First-principles data

Compound  Space group  Theory  Incompressibility [GPa]
cubic In2SnO4  Fd-3m  r2SCAN  132